First-principles data

Q: What does r2SCAN+rVV10 give for the reaction Ru(C6H6)(chd) → Ru(C6H6)* + chd (Ru(C6H6)(chd) = (benzene)(1,3-cyclohexadiene)ruthenium) on TiN(111) capped by 1 ML O in the next-layer N positions, with one in three O bearing H (simulation cell cross-section 0.93 nm²) (remark: crowded by its periodic images; its electronic state is in doubt)?
A: The d_TS(Ru–O) of the bond formed in the reaction is 2.25 Å, the Ru-C interatomic distance at the TS geometry (min. of 4 bonds broken in the reaction) is 2.64 Å, the longest of the 4 scissile Ru–C bond lengths in the TS geometry is 4.43 Å and the lower bound on the imaginary frequency of the transition state is 50 cm^-1.

Q: What does r2SCAN+rVV10 give for the reaction Ru(dmbd)(CO)3 → Ru(dmbd)(CO)2* + CO (Ru(dmbd)(CO)3 = tricarbonyl(2,3-dimethylbutadiene)ruthenium) on HfO2(-111) (monoclinic, hydroxylated, terminal OH 2.3/nm², bridging OH 2.3/nm²) (simulation cell cross-section 1.31 nm²)?
A: The d_TS(Ru–O) of the bond formed in the reaction is 2.69 Å, the d_TS(Ru–C) of the bond cleaved in the reaction is 2.79 Å, the lower bound on the imaginary frequency of the transition state is 116 cm^-1 and the zero-point energy of the transition state less that of the separated reactants is -0.03 eV.